DFT results

Calculations on Y on In's site in zinc-blende InP (F-43m) (neutral) with r²SCAN yield an interatomic separation r(Y-P) for the 4 P atoms closest to Y of 2.69 Å and an Y–P bond-stretching force constant (4 nearest P neighbours) of 6.2 eV/Å².